{"formula": "Co7Pd4Ni5", "sg": "Pmm2", "case": "Ir substituting for Co (site 5 of 7), 14.3% Ir", "xc": "LDA", "density of states within about 0.4 eV of the Fermi level [states/eV per atom]": 1.299, "spin polarisation near the Fermi level [%]": -58.23, "net spin moment of the cell [μB]": 15.53, "largest spin moment on one atom [μB]": 1.791}
{"formula": "Ga4P3Sb", "sg": "I-42m, #121", "case": "(100) facet, 14.0 Å thick layer", "xc": "r²SCAN", "remark": "doubtful: it includes the strain energy of another functional's geometry", "surface energy [J/m²]": 1.3}
{"formula": "LaYBC2", "sg": "I4mm, #107", "xc": "BEEF-vdW", "density of states within about 0.2 eV of the Fermi level [states/eV per atom]": 0.312}
{"formula": "ScAlGeSe", "sg": "I-4m2, #119", "xc": "r²SCAN", "formation energy [eV per atom]": -0.7}
{"formula": "NbAuSe2", "sg": "P6_3/mmc, #194", "case": "(10-10) facet, 8.9 Å thick layer", "xc": "vdW-DF3-opt2", "remark": "doubtful: it includes the strain energy of another functional's geometry", "surface energy [J/m²]": 0.9}
{"formula": "Sc3C2Sb", "sg": "P6_3/mmc, #194", "case": "v_C^{×} defect, relative to the pure elements, supercell of 36 atoms", "xc": "PBEsol", "formation energy [eV]": -0.1}
{"formula": "Ca2RhPt3Si4", "sg": "C222", "case": "Zn substituting for Si (site 3 of 3), 1 in 12", "xc": "r²SCAN", "density of states within about 0.4 eV of the Fermi level [states/eV per atom]": 0.364}
{"formula": "Hg3SeTe2", "sg": "Imm2, #44", "case": "(010) facet, 13.6 Å thick layer", "xc": "LDA", "ionization energy [eV]": 5.0}